Formula; Symmetry; Method; E_f [eV/atom]
AlTiTa intermetallic; P4/nmm; PBEsol; -0.12